According to PBEsol on HSE06 geometries, interstitial O next to interstitial O in bixbyite In2O3 (space group Ia-3) (charge +1, spin 1/2, about C1 symmetry) has a net spin on all the In atoms of 0.00 electrons and a net spin on all the O atoms of 1.00 electrons.